Calculated properties

formula & space group & system & method & volume [Å³ per atom] \\
\hline
V$_{2}$Ba$_{3}$O$_{7}$ & I4/mmm & without spin polarization & DFT-r2SCAN & 14 \\